α-quartz O2Si (space group P3221), complex formed by a F atom occupying an O lattice site and a F atom occupying an O lattice site (F_O–F_O), q = 0; r2SCAN meta-GGA (remark: such values missed their lab check); initial-state O 1s core-level shift (CLS, binding-energy scale) from pristine bulk for one atom in the shell 3.9 Å from the defect center, higher in value of the shell's 2 site classes 0.00 eV; initial-state O 1s core-level binding energy shift relative to the pristine crystal for an atom 4.0 Å from the defect center 0.20 eV; initial-state O 1s core-level binding energy shift relative to the pristine crystal for an atom 4.2 Å from the defect center 0.07 eV; initial-state O 1s core-level binding energy shift relative to the pristine crystal for an atom 4.3 Å from the defect center -0.12 eV